Calculated properties

Q: What does r²SCAN give for BaLaMn2S5 (P4/mmm) (remark: not the ground state)?
A: The DOS within ~0.4 eV of EF is 0.154 states/eV per atom, the electron spin polarization in an energy window around EF is 97.47 % and the maximum spin magnetic moment on a single atom is 4.074 μB.

Task: estimate the BEEF-vdW result for Magnéli phase Ti6O11.
Answer: DOS within ~0.4 eV of EF 0.522 states/eV per atom, electron spin polarization in an energy window around EF 36.47 % and maximum spin magnetic moment on a single atom 0.459 μB